DFT results

rhombohedral V₃Co₂Ga₂ (#166) | r²SCAN | largest spin moment within a sphere 1.00 μB